Simulation summary

We ran r2SCAN+D3(BJ)-ATM on triclinic Sc3CuO6 [P-1] ((010) plane strained biaxially by +3%, remaining dimensions unchanged) (remark: doubtful) and found that its mean electronic relative permittivity is 6.109 and its long-wavelength refractive index (mean over directions) is 2.472.

We ran DFT (PBEsol) on CsPbO6I [P312] (at 20 GPa) (remark: doubtful) and found that its mean electronic relative permittivity is 4.535 and its long-wavelength refractive index (mean over directions) is 2.130.

When tetragonal LiCuGa2Se4 [I-4] (+1.5% axial strain in the [110] direction) is calculated with DFT (PBEsol) (remark: doubtful), the mean electronic relative permittivity is 8.439 and the long-wavelength refractive index (mean over directions) is 2.905.

When orthorhombic CaMg3C8 [Immm] is calculated with AM05, the mean electronic relative permittivity is 4.010 and the long-wavelength refractive index (mean over directions) is 2.002.

We ran DFT (PBEsol) on tetragonal CsRbMg2P2 [P4mm] and found that its mean electronic relative permittivity is 6.515 and its long-wavelength refractive index (mean over directions) is 2.553.

We ran DFT (r2SCAN) on rhombohedral LaInF6 [R-3] and found that its mean electronic relative permittivity is 1.960, its long-wavelength refractive index (mean over directions) is 1.400 and its birefringence (extraordinary less ordinary index) is 0.000.

When monoclinic Sr2SbSnP [P21/m] is calculated with DFT (PBEsol) (remark: doubtful), the mean electronic relative permittivity is 11.47, the mean lattice thermal conductivity at 300 K is 1.639 W/(m K), the mean lattice thermal conductivity at 300 K with a single isotope of each element is 1.645 W/(m K) and the long-wavelength refractive index (mean over directions) is 3.387.

When NaCd2InSe2S2 [Fmm2] is calculated with DFT (PBEsol) (remark: doubtful), the mean electronic relative permittivity is 6.041 and the long-wavelength refractive index (mean over directions) is 2.458.

When hexagonal LaTlO3 [P63/mmc] is calculated with GAM, the mean electronic relative permittivity is 5.248, the long-wavelength refractive index (mean over directions) is 2.291 and the birefringence (extraordinary less ordinary index) is -0.007.

We ran DFT (PBEsol) on Be2Zn3CdTe6 [P1] and found that its mean electronic relative permittivity is 8.546 and its long-wavelength refractive index (mean over directions) is 2.923.

Experimentally, unstrained BaFCl (tetragonal, P4/nmm) has a refractive index of 1.64 (at 589 nm, single index listed). We ran HLE16 on matlockite-type BaFCl [P4/nmm] (shear strain of +1.2% between the [001] and [110] directions) and found that its mean electronic relative permittivity is 2.464 and its long-wavelength refractive index (mean over directions) is 1.570.

In the lab, Sb2O3 (phase not stated) shows a refractive index of 2.3. In the lab, Sb2O3 (valentinite, Pccn) shows a size of the birefringence of 0.17 (single crystal). We ran DFT (r2SCAN) on tetragonal Sb2O3 (antimony trioxide) [P-421c] and found that its mean electronic relative permittivity is 4.416, its long-wavelength refractive index (mean over directions) is 2.102 and its birefringence (extraordinary less ordinary index) is 0.164.

We ran DFT (r2SCAN) on monoclinic Na2HOBr [P21/m] and found that its mean electronic relative permittivity is 2.557 and its long-wavelength refractive index (mean over directions) is 1.599.

We ran DFT (LDA) on tetragonal lanthanum fluoride selenide (remark: doubtful) and found that its mean electronic relative permittivity is 6.713 and its long-wavelength refractive index (mean over directions) is 2.591.

We ran HLE16 on orthorhombic K2SnBrI3 [Immm] (remark: doubtful) and found that its mean electronic relative permittivity is 4.049 and its long-wavelength refractive index (mean over directions) is 2.012.

We ran DFT (PBEsol) on RbLiCdS2 [I-4m2] and found that its mean electronic relative permittivity is 4.619, its long-wavelength refractive index (mean over directions) is 2.149 and its birefringence (extraordinary less ordinary index) is -0.158.

We ran DFT (r2SCAN) on Ba2SrIn4O9 [R32] and found that its mean electronic relative permittivity is 4.217, its long-wavelength refractive index (mean over directions) is 2.054 and its birefringence (extraordinary less ordinary index) is 0.046.

We ran DFT (r2SCAN) on orthorhombic Ba4P2O [Cmce] (under biaxial strain of +1% in the (001) plane) (remark: doubtful) and found that its mean electronic relative permittivity is 6.972 and its long-wavelength refractive index (mean over directions) is 2.640.

We ran DFT (LDA) on Mg2AgAlS4 [I-42m] and found that its mean electronic relative permittivity is 4.994, its long-wavelength refractive index (mean over directions) is 2.235 and its birefringence (extraordinary less ordinary index) is -0.071.

When SrLaAuSTe2 [Cmcm] is calculated with DFT (PBEsol) (remark: doubtful), the mean electronic relative permittivity is 10.32 and the long-wavelength refractive index (mean over directions) is 3.213.

When trigonal ScTlSnBr6 [P312] (+0.75% axial strain in the [1-100] direction) is calculated with DFT (r2SCAN), the mean electronic relative permittivity is 4.139 and the long-wavelength refractive index (mean over directions) is 2.034.

When triclinic Ba2Sr2Ti2Se5S3 [P1] is calculated with DFT (PBEsol), the mean electronic relative permittivity is 6.107 and the long-wavelength refractive index (mean over directions) is 2.471.

When wurtzite boron antimonide is calculated with DFT (PBEsol) (remark: doubtful), the mean electronic relative permittivity is 11.11 and the long-wavelength refractive index (mean over directions) is 3.333.

When cubic BaSrScAsO6 [F-43m] is calculated with r2SCAN+D3(BJ)-ATM, the mean electronic relative permittivity is 4.240, the long-wavelength refractive index (mean over directions) is 2.059 and the birefringence (extraordinary less ordinary index) is 0.000.

We ran DFT (PBEsol) on monoclinic Mg2SiGeO6 [C2/m] and found that its mean electronic relative permittivity is 3.715 and its long-wavelength refractive index (mean over directions) is 1.927.

When cubic Cs2LiSb [F-43m] is calculated with DFT (PBEsol) (remark: doubtful), the mean electronic relative permittivity is 8.855 and the long-wavelength refractive index (mean over directions) is 2.976.

When trigonal CsK2YNb2O8 [P-3m1] is calculated with r2SCAN+D3(BJ), the mean electronic relative permittivity is 3.122, the long-wavelength refractive index (mean over directions) is 1.767 and the birefringence (extraordinary less ordinary index) is 0.019.

We ran DFT (PBEsol) on Na2AgScCl6 [R-3] and found that its mean electronic relative permittivity is 3.505, its long-wavelength refractive index (mean over directions) is 1.872 and its birefringence (extraordinary less ordinary index) is 0.031.

We ran DFT (PBEsol) on tetragonal InGaAlBP4 [I-4] (remark: doubtful) and found that its mean electronic relative permittivity is 10.87 and its long-wavelength refractive index (mean over directions) is 3.297.

We ran r2SCAN+D3(BJ) on Fr2Cs2CuBr3 [Cmmm] and found that its mean electronic relative permittivity is 2.966 and its long-wavelength refractive index (mean over directions) is 1.722.

We ran DFT (PBEsol) on tetragonal CsLiHgTe2 [I-4m2] (remark: doubtful) and found that its mean electronic relative permittivity is 7.950 and its long-wavelength refractive index (mean over directions) is 2.820.

We ran DFT (PBEsol) on tetragonal Ag2ZnSiS4 [I-42m] (remark: doubtful) and found that its mean electronic relative permittivity is 6.940 and its long-wavelength refractive index (mean over directions) is 2.635.